Calculated properties

Compound & Symmetry & Case & Functional & Computed band gap [eV] & measured \\
\hline
Li$_2$CuAs & Fm-3m, #225 & cell parameters taken from Li$_2$NaAs & HSE06+D3(BJ) & 0.00 & - \\
NbPBr & P-6m2 & - & PBE+rVV10L & 0.00 & - \\
AlSb (aluminium antimonide) & F-43m, #216 & under uniaxial strain of -2.4% in the [110] direction & GW (G0W0@PBE) & 1.49 & unstrained AlSb (zincblende, F-43m): band gap 1.6 eV (0 K) \\
Cu$_3$PS$_4$ (copper(I) tetrathiophosphate) & Pm, #6 & -0.8% isotropic strain within the (001) plane & PBEsol & 0.00 & - \\
InAlN$_2$ & P3m1, #156 & cell parameters taken from GaAlN$_2$ & GW (G0W0@PBE) & 2.71 & Al0.5In0.5N (alloy, wurtzite, P63mc): optical gap 2.56 eV (film, sputtered on sapphire, degenerate n-type 10^20-10^21 cm-3, Burstein-Moss shifted) \\
Zn2SSe & R3m & - & GLLB-SC & 2.69 & - \\
Cd$_2$ZnTe$_3$ & Cm, #8 & under uniaxial strain of +1% in the [001] direction & HSE06@PBE & 1.28 & - \\
ZrSSe & - & sheet & HSE06 & 1.34 & - \\
cubic lanthanum oxide fluoride & F-43m, #216 & - & HSE06@PBE & 7.23 & - \\
WMo$_7$ & P2/m, #10 & +2.4% isotropic strain within the (100) plane & PBE & 0.00 & - \\
V$_2$O$_5$ (vanadia) & P-1, #2 & +3% equibiaxial strain in (100), other strain components zero & HSE06 & 3.04 & unstrained V2O5 (Pmmn): band gap 2.24 eV (single crystal, semiconducting state) \\
SnSiC$_2$ & Pmm2, #25 & cell parameters taken from GeSiC$_2$ & PBEsol & 0.00 & - \\